DFT results

LDA+U run on NiAs2O6 (P-31m), +2% biaxial strain in the (0001) plane finished: magnetic moment per atom = 0.22 Bohr magnetons per atom
BLYP run on VMn2Tl (Fm-3m), on the lattice of VMn2Al (remark: doubtful) finished: magnetic moment per atom = 0.47 Bohr magnetons per atom
r2SCAN run on cobalt (Co) (Fm-3m), +0.5% uniaxial strain along [111] finished: magnetic moment per atom = 1.89 Bohr magnetons per atom; vs lab value: unstrained Co (close-packed cubic, Fm-3m): saturation moment per atom = 1.7 μB
LAK run on Li2MnN2 (P-3m1), -0.75% uniaxial strain along [1-100] finished: magnetic moment per atom = 0.60 Bohr magnetons per atom